compound	symmetry	theory	highest Gamma-point phonon wavenumber of the calculated cell [1/cm]	E_mix (ref. InP and InSb, both F-43m) [meV atom⁻¹]
ordered InSb0.5P0.5	P-4m2	PET-MAD-S 1.6 (machine-learned potential)	285.1	53.77